formula & symmetry & system & method & remark & result \\
\hline
PtIn6 & P4/mmm & neutral In vacancy (site 1 of 3), 28-atom cell, Pt-rich & DFT-HSE06 & doubtful: it includes the strain energy of another functional's geometry & energy of formation -0.2 eV \\
CdSn5O6 & P1 & Sb substituting for Sn (site 3 of 5), 1 in 15 & HSE06+D3(BJ) & doubtful: the cell may not be fully relaxed & calculated largest eigenvalue gap in the neighborhood of the Fermi level 0.529 eV \\
ordered CuInSi$_{0.5}$Ge$_{0.5}$Se$_4$ & #5 & - & PET-OMAD-S (machine-learned potential) & - & G$_H$ 18.56 GPa; Hill-averaged Young's modulus 47.41 GPa; largest normal-mode wavenumber at the simulation cell's Brillouin-zone center 414.4 cm^-1; enthalpy of mixing ΔH$_{mix}$ from the I-4 end members CuInSiSe$_4$ and CuInGeSe$_4$ 0.486 meV/atom; polycrystalline Poisson's ratio ν (Hill average) 0.277; polycrystalline longitudinal sound velocity 3.389 km/s \\
(10-10)-oriented Sc$_4$RhAu$_2$Ag surface & #166 & 6.8 Å thin film & N12 & - & electron work function 3.1 eV \\
ordered HfSe$_{1.5}$Te$_{0.5}$ & #6 & neutral O at an interstitial site ($\mathrm{O_{i}}$), 24-atom supercell, referenced to the pure elements & MACE-MPA-0 (machine-learned potential) & doubtful: it includes the strain energy of another functional's geometry & energy of formation -2.3 eV \\
(100)-oriented ThAu$_2$Si$_2$ surface & #139 & 8.6 Å thin film & PET-OMat-S (machine-learned potential) & - & surface energy 1.1 J/m² \\
TiNi6Ge & P4/mmm & neutral Ge vacancy, 32-atom cell & PBEsol+DMFT & - & largest lasting magnetic moment of any d shell in the paramagnetic regime 0.137 Bohr magnetons; largest equal-time local magnetic moment of any d shell 1.607 Bohr magnetons \\
Cu$_2$WO$_4$ & #2 & Be replacing Cu ($\mathrm{Be_{Cu}}$) (site 1 of 5), 1 out of 8 & DFT-PBEsol & - & total magnetization of the cell 1 Bohr magnetons \\
TaNbSi & Fmmm & - & PET-MAD-S 1.6 (machine-learned potential) & - & V/N 16 Å³ per atom \\
TiCoCu & P4/nmm & Zn substituting for Cu, 1 in 8 & DFT-PBEsol & doubtful: the run may have ended in a false, metastable or unconverged electronic or spin state & spin polarization near the Fermi level -18.41 %; total magnetization of the cell 2.166 Bohr magnetons \\
Ni2CuIn & I-4m2 & (100) surface, 3.7 Å film & DFT-r2SCAN & - & density of states within about 0.2 eV of the Fermi energy 0.974 states/eV per atom \\
Ta$_4$WC$_2$N$_3$ & #156 & - & HSE03 & - & density of states within about 0.4 eV of the Fermi energy 0.241 states/eV per atom \\
Zr$_2$NbIn & - & (110)-oriented slab, roughly 12 angstroms thick & rev-vdW-DF2 & - & electron work function 4.5 eV \\
(11-20)-oriented Ti$_4$Ru surface & #166 & 4.4 Å thin film & vdW-DF & doubtful: it includes the strain energy of another functional's geometry & surface energy 2.0 J/m² \\
Cu$_7$Al & #166 & - & DFT-r2SCAN & - & density of states within about 0.2 eV of the Fermi energy 0.291 states/eV per atom \\
(100)-oriented Hf$_2$Ga$_2$Al surface & #43 & 4.7 Å thin film & HSE03 & - & electron work function 4.1 eV \\
rock-salt GaTe & Fm-3m & (001) surface, 8.7 Å film & DFT-PBEsol & - & density of states within about 0.2 eV of the Fermi energy 0.399 states/eV per atom \\
(010)-oriented Sr$_2$MgPt$_2$Sn$_3$ surface & #8 & 4.4 Å thin film & vdW-DF3-opt1 & - & electron work function 3.6 eV \\
SrRh$_2$P$_2$ & #139 & As replacing P ($\mathrm{As_{P}}$), 1 out of 10 & optB86b-vdW & - & density of states within about 0.4 eV of the Fermi energy 0.659 states/eV per atom \\
AgAu$_3$Hg$_4$Se$_2$S$_2$ & #1 & - & SOGGA & - & electron effective mass 0.21 mₑ \\
CsUTiTe$_5$ & #51 & - & DFT (LDA) & - & total magnetic moment per atom 0.2 μB per atom \\
ordered In$_{0.5}$Ga$_{2.5}$N$_2$As & #8 & neutral N antisite on the As site ($\mathrm{N_{As}}$) (next to 3 Ga and 1 In), 36-site supercell & DFT-PBEsol & - & density of states within about 0.4 eV of the Fermi energy 0.045 states/eV per atom \\
MgAg$_2$Sn & #123 & In replacing Sn ($\mathrm{In_{Sn}}$), 1 out of 8 & r2SCAN+SOC & doubtful: it includes the strain energy of another functional's geometry & substitution energy -0.2 eV \\
Mo$_3$VS$_5$Se$_3$ & #6 & neutral vanadium antisite on the Se site (site 2 of 3), 24-site supercell & r2SCAN+D3(BJ) & doubtful & mean radial displacement of the defect's first coordination shell (positive outward) 0.206 angstrom; maximum host-atom displacement 0.707 angstrom \\